Calculations on rhombohedral AlZn3Li2 [R-3m, no. 166] with r²SCAN yield a density of states within about 0.4 eV of the Fermi level of 0.251 states/eV per atom and a highest zone-centre vibration of the computed cell of 388.1 cm⁻¹. With r²SCAN, we obtain for cubic Mn7Pd [Fm-3m, no. 225] (under biaxial strain of -3% in the (001) plane) a calculated band gap of 0.00 eV.